In2NP (P3m1) ((0001) plane strained biaxially by +1.5%, remaining dimensions unchanged) was studied in r2SCAN, where its total energy per atom referenced to zero strain equals 5.481 meV per atom and its average in-plane normal stress (+ tensile, − compressive) equals 2.760 GPa.
chalcopyrite CuInSe2 (I-42d) (biaxially strained by +0.8% in the (110) plane) was studied in PET-OMat-S (machine-learned potential), where its total energy per atom referenced to zero strain equals 1.017 meV per atom and its average in-plane normal stress (+ tensile, − compressive) equals 0.773 GPa.
Within PET-OMAD-S (machine-learned potential), zinc-blende CdS (F-43m) (+1% uniaxial strain along [110]) is found to have a total energy per atom referenced to zero strain of 0.366 meV per atom and a σ_uniaxial (tensile > 0) of 0.472 GPa.
CaSnTe2 (P4/mmm) (biaxially strained by -1.5% in the (001) plane) was studied in SOGGA11, where its total energy per atom referenced to zero strain equals 6.820 meV per atom and its average in-plane normal stress (+ tensile, − compressive) equals -2.191 GPa.
Within PET-OMat-S (machine-learned potential), Cs2O2S2W (C2/c) (biaxially strained by -0.75% in the (001) plane) is found to have a total energy per atom referenced to zero strain of 0.196 meV per atom and an average in-plane normal stress (+ tensile, − compressive) of -0.133 GPa.
BaMgOPo (P6_3mc) ((0001) plane strained biaxially by +3%, remaining dimensions unchanged) was studied in r2SCAN+D4, where its total energy per atom referenced to zero strain equals 15.86 meV per atom and its average in-plane normal stress (+ tensile, − compressive) equals 2.782 GPa.
Within PET-MAD-S 1.6 (machine-learned potential), orthorhombic ZnGeN2 (Pna21) (+2% uniaxial strain along [100]) is found to have a total energy per atom referenced to zero strain of 3.831 meV per atom and a σ_uniaxial (tensile > 0) of 5.444 GPa.
Within PET-MAD-S 1.6 (machine-learned potential), rock-salt SrSe (Fm-3m) (-3.6% biaxial strain in the (001) plane) is found to have a total energy per atom referenced to zero strain of 32.50 meV per atom and an average in-plane normal stress (+ tensile, − compressive) of -5.155 GPa.